niobium trialuminide (space group No. 139) (D022 structure, in biaxial tension in (110), equal strains in the plane, free along its normal) was studied in r2SCAN, where its minimum phonon frequency over q-points commensurate with a small supercell at a biaxial strain of 8% (excluding acoustic modes at Γ, imaginary given as negative) equals 3.00 THz and its minimum phonon frequency over q-points commensurate with a small supercell at a biaxial strain of 12% (excluding acoustic modes at Γ, imaginary given as negative) equals 1.44 THz.
AlN (space group F-43m) (in shear on (111) along [1-10], other stresses relaxed) was studied in r2SCAN, where its lowest phonon frequency on a small supercell's q-grid at shear strain γ = 28% (zone-center acoustic modes omitted, negative for an unstable mode) equals 5.89 THz.
Within r2SCAN, rhodium monosilicide (space group No. 198) (B20 structure, in shear on (001) along [010], other stresses relaxed) is found to have a minimum optical phonon frequency at Γ (14% shear strain, imaginary shown as negative) of 2.83 THz.